First-principles data

B2GP-PLYP-D3(BJ)//ωB97X-D3(BJ) gives dissociative ionization of gaseous Mg(CF₃)Cl into Mg(CF₃) + Cl⁺ + 2 e⁻ by electron impact (remark: not checked against measurements) a reaction threshold energy from thermochemistry at 0 K of 17.55 eV. CCSD(T)//ωB97X-D3(BJ) gives the gas-phase dissociative electron attachment e⁻ + Mg(vinyl)Cl → Mg(vinyl)⁻ + Cl (remark: not checked against measurements) a reaction threshold energy from thermochemistry at 0 K of 3.85 eV. CCSD(T)//ωB97X-D3(BJ) gives dissociative electron attachment to gas-phase YF₂ yielding F⁻ and YF (remark: not checked against measurements) a reaction threshold energy from thermochemistry at 0 K of 2.84 eV. B2GP-PLYP-D3(BJ)//ωB97X-D3(BJ) predicts that the gas-phase ion-pair formation e⁻ + SeH(NEtMe) → Se(NEtMe)⁺ + H⁻ + e⁻ (remark: not checked against measurements) has a reaction threshold energy from thermochemistry at 0 K of 9.62 eV. ωB97M-V//ωB97X-D3(BJ) predicts that the gas-phase dissociative ionization e⁻ + SbH2(NEtMe) → SbH(NEtMe) + H⁺ + 2 e⁻ (remark: not checked against measurements) has a reaction threshold energy from thermochemistry at 0 K of 16.09 eV. B2GP-PLYP-D3(BJ)//ωB97X-D3(BJ) gives the Cl-loss channel forming CrOCl₂⁻ in DEA to gaseous CrOCl₃ (remark: not checked against measurements; spin-contaminated) a reaction threshold energy from thermochemistry at 0 K of -1.00 eV. B2GP-PLYP-D3(BJ)//ωB97X-D3(BJ) gives the O-loss channel forming IrBr₃⁻ in DEA to gaseous IrOBr₃ (remark: not checked against measurements; a ground state's spin is unsure) a reaction threshold energy from thermochemistry at 0 K of 1.13 eV. PBE0-D3(BJ)//ωB97X-D3(BJ) gives the gas-phase ion-pair formation e⁻ + SiCl2(NHtBu) → SiCl(NHtBu)⁺ + Cl⁻ + e⁻ (remark: not checked against measurements) a reaction threshold energy from thermochemistry at 0 K of 7.59 eV. PBE0-D3(BJ)//ωB97X-D3(BJ) gives the gas-phase dissociative ionization e⁻ + SnMeI → SnI + CH3⁺ + 2 e⁻ (remark: not checked against measurements) a reaction threshold energy from thermochemistry at 0 K of 12.23 eV. r2SCAN-D4//ωB97X-D3(BJ) gives the gas-phase ion-pair formation e⁻ + CoMe(CO)4 → Co(CO)4⁺ + CH3⁻ + e⁻ (remark: not checked against measurements; the double hybrid and the other functionals disagree; a ground state's spin is unsure) a reaction threshold energy from thermochemistry at 0 K of 9.90 eV. ωB97M-V//ωB97X-D3(BJ) gives the gas-phase dissociative ionization e⁻ + Mg(EtCp) → Mg + EtCp⁺ + 2 e⁻ (remark: not checked against measurements; unsure, as CCSD(T) disagrees; a ground state's spin is unsure) a reaction threshold energy from thermochemistry at 0 K of 9.53 eV. B2GP-PLYP-D3(BJ)//ωB97X-D3(BJ) gives the gas-phase dissociative electron attachment e⁻ + SiF4(NHMe2) → SiF3(NHMe2) + F⁻ (remark: not checked against measurements) a reaction threshold energy from thermochemistry at 0 K of 3.41 eV. ωB97M-V//ωB97X-D3(BJ) gives the gas-phase dissociative electron attachment e⁻ + Al(nPr)Cl2 → AlCl2 + nPr⁻ (remark: not checked against measurements) a reaction threshold energy from thermochemistry at 0 K of 3.53 eV. r2SCAN-D4//ωB97X-D3(BJ) predicts that the gas-phase dissociative electron attachment e⁻ + MoCp2Br2 → MoCpBr2⁻ + Cp (remark: not checked against measurements) has a reaction threshold energy from thermochemistry at 0 K of 0.67 eV. PBE0-D3(BJ)//ωB97X-D3(BJ) predicts that the gas-phase dissociative ionization e⁻ + ReO2F3 → ReO2F2 + F⁺ + 2 e⁻ (remark: not checked against measurements) has a reaction threshold energy from thermochemistry at 0 K of 21.48 eV. PBE0-D3(BJ)//ωB97X-D3(BJ) gives the gas-phase dissociative ionization e⁻ + Co(MeCp)(CO)2 → Co(MeCp)(CO)⁺ + CO + 2 e⁻ (remark: not checked against measurements; the double hybrid and the other functionals disagree; a ground state's spin is unsure) a reaction threshold energy from thermochemistry at 0 K of 8.51 eV. r2SCAN-D4//ωB97X-D3(BJ) gives the gas-phase electron-impact dissociative ionization Ni(PF₃) + e⁻ → PF₃⁺ + Ni + 2e⁻ (remark: not checked against measurements; the double hybrid and the other functionals disagree; an electronic state is unsure) a reaction threshold energy from thermochemistry at 0 K of 12.66 eV. r2SCAN-D4//ωB97X-D3(BJ) predicts that dissociative ionization of gaseous SiFI₃ into SiFI₂ + I⁺ + 2 e⁻ by electron impact (remark: not checked against measurements) has a reaction threshold energy from thermochemistry at 0 K of 13.26 eV. ωB97M-V//ωB97X-D3(BJ) predicts that the gas-phase dissociative electron attachment e⁻ + GaH2(OEt) → GaH(OEt)⁻ + H (remark: not checked against measurements) has a reaction threshold energy from thermochemistry at 0 K of 1.78 eV. r2SCAN-D4//ωB97X-D3(BJ) gives dissociative ionization of gaseous AsOI₂ into AsOI + I⁺ + 2 e⁻ by electron impact (remark: not checked against measurements) a reaction threshold energy from thermochemistry at 0 K of 11.05 eV. ωB97M-V//ωB97X-D3(BJ) predicts that the gas-phase dissociative ionization e⁻ + TaH5 → TaH4⁺ + H + 2 e⁻ (remark: not checked against measurements) has a reaction threshold energy from thermochemistry at 0 K of 10.52 eV. r2SCAN-D4//ωB97X-D3(BJ) gives the Cl-loss channel forming Pt(CO)⁻ in DEA to gaseous PtCl(CO) (remark: not checked against measurements) a reaction threshold energy from thermochemistry at 0 K of 1.90 eV. PBE0-D3(BJ)//ωB97X-D3(BJ) predicts that the gas-phase dissociative electron attachment e⁻ + RhMe(CO)4 → Rh(CO)4 + CH3⁻ (remark: not checked against measurements) has a reaction threshold energy from thermochemistry at 0 K of 1.98 eV. CCSD(T)//ωB97X-D3(BJ) gives the gas-phase negative-ion formation process SeH + e⁻ → H⁻ + Se (remark: not checked against measurements) a reaction threshold energy from thermochemistry at 0 K of 2.44 eV. r2SCAN-D4//ωB97X-D3(BJ) gives the gas-phase ion-pair formation e⁻ + NMe2Pr → (CH3)2NCH2CH2⁺ (rearranged) + CH3⁻ + e⁻ (parent molecule: N,N-dimethylpropylamine) (remark: not checked against measurements) a reaction threshold energy from thermochemistry at 0 K of 8.32 eV. PBE0-D3(BJ)//ωB97X-D3(BJ) gives the Br-loss channel forming SiCl₃⁻ in DEA to gaseous SiCl₃Br (remark: not checked against measurements) a reaction threshold energy from thermochemistry at 0 K of 1.04 eV. B2GP-PLYP-D3(BJ)//ωB97X-D3(BJ) gives the gas-phase dissociative electron attachment e⁻ + Hf(NMe2)2(OH)2 → Hf(NMe2)2(OH) + OH⁻ (remark: not checked against measurements) a reaction threshold energy from thermochemistry at 0 K of 4.00 eV. PBE0-D3(BJ)//ωB97X-D3(BJ) gives the electron-impact fragmentation of HfF₃(OH) gas into the positive ion HfF₃⁺ and the negative ion OH⁻ (remark: not checked against measurements) a reaction threshold energy from thermochemistry at 0 K of 12.09 eV. B2GP-PLYP-D3(BJ)//ωB97X-D3(BJ) gives the gas-phase dissociative electron attachment e⁻ + AlEt2Cl → AlEtCl⁻ + C2H5 (remark: not checked against measurements) a reaction threshold energy from thermochemistry at 0 K of 1.73 eV. r2SCAN-D4//ωB97X-D3(BJ) predicts that the gas-phase dissociative ionization e⁻ + LaCl2I → LaClI⁺ + Cl + 2 e⁻ (remark: not checked against measurements) has a reaction threshold energy from thermochemistry at 0 K of 11.20 eV. PBE0-D3(BJ)//ωB97X-D3(BJ) gives the gas-phase dissociative electron attachment e⁻ + AlH2(nBu) → AlH2⁻ + nBu (remark: not checked against measurements) a reaction threshold energy from thermochemistry at 0 K of 2.18 eV. ωB97M-V//ωB97X-D3(BJ) gives the gas-phase ion-pair formation e⁻ + CrO2Me2 → CrO2Me⁻ + CH3⁺ + e⁻ (remark: not checked against measurements; unsure, as CCSD(T) disagrees) a reaction threshold energy from thermochemistry at 0 K of 9.01 eV.